Computed values

At the GFN1-xTB (tight binding) level, InGa2As3 (Imm2, #44) (biaxially strained by -0.5% in the (010) plane) shows a frequency of the lowest Γ-point optical mode (negative values denote imaginary frequencies) of 36.21 1/cm. According to GGA-PBEsol, a sheet of TaS2 has a frequency of the lowest Γ-point optical mode (negative values denote imaginary frequencies) of 224.0 1/cm. At the PET-MAD-S 1.6+D3(BJ) (machine-learned potential) level, indium phosphide (-2% strain applied along the [111] axis) shows a frequency of the lowest Γ-point optical mode (negative values denote imaginary frequencies) of 300.6 1/cm. According to MACE-MPA-0 (machine-learned potential), CaAl2PbO6 (P4/mmm, #123) has a frequency of the lowest Γ-point optical mode (negative values denote imaginary frequencies) of -72.11 1/cm. According to PET-OMat-S (machine-learned potential), titanium monosilicide (Cmmm, #65) (+0.5% strain applied along the [001] axis) has a frequency of the lowest Γ-point optical mode (negative values denote imaginary frequencies) of 142.0 1/cm. According to PET-OMat-S (machine-learned potential), Ru2CoNiSi8 (P4mm, #99) has a frequency of the lowest Γ-point optical mode (negative values denote imaginary frequencies) of 93.82 1/cm. According to SevenNet-0 (machine-learned potential), KAuO (P6_3/mmc, #194) has a frequency of the lowest Γ-point optical mode (negative values denote imaginary frequencies) of -193.6 1/cm. At the WC level, LiCaGa (P-6m2, #187) shows a frequency of the lowest Γ-point optical mode (negative values denote imaginary frequencies) of 47.45 1/cm.